First-principles data

HISS+SOC run on TiTaZnC (11-20) in #160, 7.7 Å film finished: work function φ = 3.27 eV
vdW-DF3-opt2 run on TiV6Mo5 in #65 finished: calculated band-gap energy = 0.00 eV
vdW-DF-C09 run on Sr4RhAg, (010) film, about 14 Å thick (on the ordered crystal's own axes), with Ba for the outermost Sr finished: density of states within about 0.2 eV of the Fermi energy = 0.637 states/eV per atom
GGA-PBEsol run on BaSc2S3 (11-20) in #164, 5.7 Å film finished: γ_surf = 0.86 J/m²
GAM run on Nb6VPt in #139 finished: density of states within about 0.4 eV of the Fermi energy = 0.984 states/eV per atom
SevenNet-0 (machine-learned potential) run on cadmium monosulfide (010) in #59, 6.4 Å film finished: γ_surf = 0.24 J/m²
r2SCAN-L run on HfPd3Al2 in #164, In_Pd (next to 7 Al, 1 Hf and 6 Pd), 1 in 18 (remark: doubtful: it includes the strain energy of another functional's geometry) finished: substitution energy E_sub = 2.06 eV
DFT-LDA run on Mg2Cd2S3Se (010) in #8, 10.3 Å film finished: electron affinity (EA) = 4.13 eV
r2SCAN+SOC run on Y5Sb3 in P63/mcm, neutral Sb vacancy, 32-atom cell finished: density of states within about 0.4 eV of the Fermi energy = 0.814 states/eV per atom
HISS+SOC run on In3Ga2P2Sb3 in #160 (remark: doubtful: the k-points may have missed a band edge, or a crossing of bands) finished: calculated band-gap energy = 0.16 eV
r2SCAN+SOC run on Zr3Ta2AlC2 (11-20) in #156, 4.7 Å film (remark: doubtful: it includes the strain energy of another functional's geometry) finished: γ_surf = 2.36 J/m²
HSE run on Cu4In4Se7S in Imm2 finished: strong-absorption edge at α = 10 × 10⁴ cm⁻¹ = 2.044 eV, R at 589 nm = 27.38 %, refractive index at 589 nm = 3.100, imaginary part of the refractive index at 589 nm = 0.513, refractive index at 193 nm = 2.404, imaginary part of the refractive index at 193 nm = 1.980
r²SCAN run on HfNi2Si2 in #139, Ca_Hf, 1 in 5 finished: cell parameter a = 3.777 Å, unit-cell parameter c = 9.556 Å, mean distance between the dopant and its 16 nearest neighbours = 2.996 Å, volume change per atom = 2.168 %
HSE12s run on ReAl12 (001) in #204, 11.2 Å film finished: density of states within about 0.2 eV of the Fermi energy = 0.297 states/eV per atom
EAM (force field) run on WMo10 (100) in #12, 9.5 Å film finished: γ_surf = 2.34 J/m²
r²SCAN run on Nb2PtNi in #139, neutral Nb_Ni, 36-atom cell finished: average displacement of first-nearest-neighbor atoms away from the defect site = 0.068 Å, maximum change in position of a host atom = 0.081 Å
HSE06+D3 run on Sb6STe8 in #8, ultrathin sheet, 1 layer finished: calculated band-gap energy = 1.14 eV
GGA-PBEsol run on FeCo4Pt (10-10) in #191, 3.5 Å film finished: work function φ = 4.38 eV
r2SCAN+SOC run on SrFe2PAs in I4mm, Sn substituting for As, 1 in 5 finished: substitution energy E_sub = 1.97 eV
HSE run on CaCo2BP (100) in #107, 7.2 Å film finished: calculated band-gap energy = 0.00 eV
DFT-LDA run on Hf2Mn3Ga in #166 finished: density of states within about 0.4 eV of the Fermi energy = 1.185 states/eV per atom
HSE run on SrPdAg4 in #216, neutral O_i, 24-atom cell, from the pure elements (remark: doubtful: it includes the strain energy of another functional's geometry) finished: ΔE_f = -1.08 eV
MS-B86bl run on Pt5Cu4 in I4/mmm (remark: doubtful: it includes the strain energy of another functional's geometry) finished: formation energy = -0.10 eV/atom
PET-OMAD-S (machine-learned potential) run on Cd2ZnSeTe2 (100) in #36, 13.2 Å film finished: γ_surf = 0.25 J/m²
HSE run on CaMg2PAs in #156 finished: calculated widest band gap in the vicinity of the Fermi level = 2.029 eV, calculated highest occupied to lowest unoccupied eigenvalue gap = 2.029 eV
GGA-PBEsol run on Ti5Ru4Al (110) in #123, 4.3 Å film finished: density of states within about 0.2 eV of the Fermi energy = 0.817 states/eV per atom
rVV10 run on ZrNbTe4 in #164, Ta_Nb, 1 in 4 finished: cell parameter a = 3.865 Å, unit-cell parameter c = 13.66 Å, mean distance between the dopant and its 6 nearest neighbours = 2.851 Å, volume change per atom = 0.252 %
r2SCAN+D3(BJ) run on Mg3Sn2ZnO6 in Pm, Sb substituting for Sn (site 1 of 2), 1 in 4 (remark: doubtful) finished: substitution energy E_sub = 1.68 eV
r2SCAN+rVV10 run on Ba5AuAg4 in P4/mmm finished: density of states within about 0.2 eV of the Fermi energy = 0.845 states/eV per atom
DFT-LDA run on In2AlAs2Sb (010) in #8, 8.6 Å film finished: VBM depth below vacuum = 5.02 eV
HSE run on Ca3Ir4Sn4 in #121 finished: density of states within about 0.4 eV of the Fermi energy = 0.395 states/eV per atom
HSE run on Rh2In5 in #12 finished: density of states within about 0.2 eV of the Fermi energy = 0.235 states/eV per atom